SCAN predicts that TaNbCN (Pmm2) (+2% uniaxial strain along [010]) has a cell volume per atom of 11 Å³/atom.
PBE+D3(BJ) predicts that Ga$_{4}$S$_{2}$SeTe (P3m1, trigonal) has a cell volume per atom of 24 Å³/atom.
revPBE gives zirconium nitride (P6$_{3}$/mmc, hexagonal) a ΔE$_{f}$ of -1.7 eV atom⁻¹. As measured, ZrN (fcc metal lattice, Fm-3m) has a formation enthalpy of -365.3 kJ/mol, or -1.893 eV/atom (298 K).
DFT-PBEsol predicts that AlMg (R$\bar{3}$m, rhombohedral) has a N(E) within ~0.4 eV of E$_{F}$ of 0.425 states/eV per atom.